Task: estimate the r²SCAN result for InAlRuO6 [P-31c].
Answer: mean In Bader volume 11.6 Å3, mean Al Bader volume 3.1 Å3, mean Ru Bader volume 9.3 Å3 and mean O Bader volume 12.2 Å3

Task: estimate the r2SCAN+rVV10 result for monoclinic K2TlPaS4 [P2/m, monoclinic].
Answer: mean K Bader volume 22.0 Å3, mean Tl Bader volume 30.4 Å3, mean Pa Bader volume 19.4 Å3 and mean S Bader volume 33.1 Å3